With r2SCAN meta-GGA, we obtain for Cd1 Li2 Pt1 (F-43m) a mean atomic volume of 15.8 Å3/atom.

Calculations on a two-dimensional crystal of Mo1 Se1 Te3 W1 with DFT-LDA (remark: doubtful) yield an ionisation energy of 5.28 eV.

With MACE-MPA-0 (machine-learned potential), we obtain for Lu3GeN3O2 (Fmm2) an E_f of -1.92 eV per atom.

With PET-OMat-S (machine-learned potential), we obtain for In1 Ni2 Sn1 (Fm-3m) ((001) biaxial strain, ε = +1%) an energy difference ΔE with respect to the unstrained lattice of 0.939 meV/atom and an average in-plane stress (tensile positive) of 0.947 GPa.

Calculations on pyrite-type PdS2 (Pa-3) with PET-OMAD-S (machine-learned potential) yield a lowest zone-centre optic mode frequency (negative when imaginary) of 87.57 cm-1.

With PET-OMat-S (machine-learned potential), we obtain for Mn2 Ni9 Pt1 (P4/mmm) an E_f of -0.10 eV per atom.

With DFT (PBE), we obtain for AgAl (P3m1) (on the lattice of CoAl) a mean density of states in a window of roughly ±0.2 eV centred on EF of 0.232 states/eV per atom and a mean magnitude of the group velocity on the Fermi surface of 7.391 10⁵ m/s.

With HSE06 hybrid DFT, we obtain for a two-dimensional crystal of Br3 Cr1 (under an in-plane biaxial strain of +1%) a maximum local spin moment of 2.994 Bohr magnetons.

Calculations on w-BN (P63mc) with optB88-vdW yield a calculated bandgap of 5.50 eV. Experimentally, BN (hexagonal, P63/mmc) has a band gap of 6.5 eV (approximate value).

Calculations on Al1 Co1 (Cm) with SevenNet-0 (machine-learned potential) yield a mean atomic volume of 12.2 Å3/atom.

Calculations on Hf1 O3 Sr1 (P4/mbm) (uniaxial strain ∥ [110]: +0.75%) with GLLB-SC yield a calculated bandgap of 6.79 eV. Measurements on unstrained Hf1 O3 Sr1 (cubic perovskite, Pm-3m) find a band gap of 6.1 eV.

Calculations on PtAg3 (Cmmm) with DFT (PBE) yield a mean density of states in a window of roughly ±0.2 eV centred on EF of 0.308 states/eV per atom and a mean magnitude of the group velocity on the Fermi surface of 8.199 10⁵ m/s.

Calculations on Hf1 Nb1 O8 Ta1 Zr1 (Cmm2) with TPSS yield a mean atomic volume of 12.4 Å3/atom.

Calculations on Y2Al3BN6 (Cm) with DFT (PBEsol) yield an average of the 4 shortest interatomic distances from the Y site of 2.218 angstrom.

Calculations on B4 Ga1 Gd1 (Cmmm) with PBE+U yield a unit-cell edge length a of 7.359 angstrom, a cell length b of 9.406 angstrom and a lattice constant c of 3.757 angstrom.

Calculations on Ca5 O6 Zn1 (P-6m2) ((0001) biaxial strain, ε = +1.5%) with PBE+D3 yield a CBM effective mass of 0.47 m₀.

Calculations on a two-dimensional crystal of S3 Y2 (lattice fixed to that of Y2Se3) with vdW-DF-cx yield an ionisation energy of 7.00 eV.

Calculations on Br3 Cs1 Hg1 (I4/mcm) (under an applied pressure of 0.5 GPa) with PBE+D3 (remark: doubtful) yield a H − H(Pm-3m) of 1.21 meV/atom.

Calculations on Co (Fm-3m) with DFT (PBE) yield a total magnetic moment per atom of 1.70 Bohr magnetons per atom. Experimentally, it has a saturation moment per atom of 1.7 μB (fcc, bulk phase value).

Calculations on a sheet of GeScSbTe4 with DFT (PBEsol) (remark: doubtful) yield an ionisation energy of 5.49 eV.

Calculations on ordered Mo0.5W0.5N (P-6m2) (P-6m2-type order, 25% pairs of dissimilar atoms) with SevenNet-l3i5 (machine-learned potential) yield a mean atomic volume of 10.4 Å3/atom.

With SCAN, we obtain for TaNbW2Se8 (Pmm2) a mean density of states in a window of roughly ±0.4 eV centred on EF of 0.335 states/eV per atom.

Calculations on rock-salt CsI with GW (G0W0 from PBE) yield a calculated smallest valence-to-conduction band gap at the same k-point of 6.239 eV. Experiment gives CsI (CsCl type, Pm-3m) a band gap of 6.1 eV (mostly low-temperature values).

Calculations on AgCu2Al (F-43m) with DFT (PBE) yield a unit-cell edge length a of 6.086 angstrom, a calculated density of 7.720 g/cm³, a mean nearest-neighbour (NN) spacing of 2.635 angstrom, a distance from aluminum to the closest atom in its first coordination shell of 2.635 angstrom and a maximum distance from Al to its first-shell neighbors of 2.635 angstrom.